Calculated properties

crystal	space group	case	theory	remark	surface energy [J/m2]
Mo2C	Pnnm	(001) surface, 10.5 Å film	r2SCAN+D3(BJ)-ATM	-	3.50
Mn2TaGe(110) slab	Fm-3m, No. 225	4.2 Å thick film	HSE06	doubtful: it includes the strain energy of another functional's geometry	1.58
BaIrP	Cmce	(001) surface, 11.5 Å film	r2SCAN+SOC	doubtful: it includes the strain energy of another functional's geometry	1.40
Ag3Cu4	Cm	(010) surface, 6.9 Å film	PET-OMAD-S (machine-learned potential)	-	1.51
Ti2CrTe4(110) slab	C2/m, No. 12	7.2 Å thick film	r2SCAN	doubtful: it includes the strain energy of another functional's geometry	0.45
palladium monosulfide(101) slab	P42/mmc, No. 131	12.1 Å thick film	PET-MAD-S 1.6 (machine-learned potential)	-	0.87
Si7C(100) slab	I-42m, No. 121	12.9 Å thick film	r2SCAN+rVV10	-	2.01
Ag3Au2Pd2(001) slab	C2/m, No. 12	12.5 Å thick film	MS-B86bl	doubtful: it includes the strain energy of another functional's geometry	1.09
Zr3C2(11-20) slab	R-3m, No. 166	8.3 Å thick film	HSE06	doubtful: it includes the strain energy of another functional's geometry	2.68
Cu3TiHf(100) slab	P4/nmm, No. 129	9.5 Å thick film	r2SCAN+SOC	doubtful: it includes the strain energy of another functional's geometry	2.22
Ga3ZnCa(100) slab	I-4m2, No. 119	6.2 Å thick film	r2SCAN	-	1.00
NbRhO4(100) slab	I41md, No. 109	10.1 Å thick film	r2SCAN	-	1.20
FeNb8(001) slab	Fmmm, No. 69	13.6 Å thick film	r2SCAN	doubtful: it includes the strain energy of another functional's geometry	2.36
BiPd2(10-10) slab	P-62m, No. 189	13.3 Å thick film	HSEsol	doubtful: it includes the strain energy of another functional's geometry	1.00
ordered Ba0.5Ca0.5Au(110) slab	P4/mmm, No. 123	10.6 Å thick film	SOGGA	doubtful: it includes the strain energy of another functional's geometry	0.62
ZnMn2C(11-20) slab	R-3m, No. 166	5.6 Å thick film	PET-OMat-S (machine-learned potential)	-	2.01
BeNaP(101) slab	P4/nmm, No. 129	13.0 Å thick film	PBEsol	-	0.83
Al3PtTaTi(110) slab	Amm2, No. 38	8.2 Å thick film	HISS	doubtful: it includes the strain energy of another functional's geometry	2.33
dicalcium plumbide(100) slab	Pnma, No. 62	7.4 Å thick film	LDA	doubtful: it includes the strain energy of another functional's geometry	0.78
Zr4PtCu	P4/mmm	(110) surface, 9.3 Å film	EAM (force field)	-	1.63
trimanganese dinitride(0001) slab	R-3c, No. 167	6.8 Å thick film	r2SCAN	-	1.30
AlAu2Ti5(100) slab	I4/mmm, No. 139	8.0 Å thick film	PBEsol	-	1.93
Ba2Mg3Pt2	C2/m	(110) surface, 12.0 Å film	PBEsol	-	0.85
Sn2Rh2Sr(101) slab	I4/mmm, No. 139	4.1 Å thick film	MS-PBEl	doubtful: it includes the strain energy of another functional's geometry	1.09
TaNiO4(110) slab	I41md, No. 109	11.6 Å thick film	MACE-MPA-0 (machine-learned potential)	-	0.82
barium fluorotitanate(11-20) slab	R-3m, No. 166	7.4 Å thick film	PET-MAD-S 1.6 (machine-learned potential)	-	0.26
In3Y4Mg(100) slab	I4/mmm, No. 139	7.9 Å thick film	PBEsol	-	1.07
ordered MgSe0.5Te0.5(11-20) slab	R-3m, No. 166	12.1 Å thick film	r2SCAN	-	0.59
GaIr2Ti(100) slab	I4/mmm, No. 139	8.1 Å thick film	r2SCAN+SOC	-	2.60
CuAuPd3(001) slab	C2/c, No. 15	6.7 Å thick film	LDA (VWN)	doubtful: it includes the strain energy of another functional's geometry	1.75
InTlF3(110) slab	C2/m, No. 12	4.2 Å thick film	vdW-DF-cx	doubtful: it includes the strain energy of another functional's geometry	0.32
AuPtCa4(001) slab	C2/c, No. 15	8.2 Å thick film	WC	doubtful: it includes the strain energy of another functional's geometry	0.90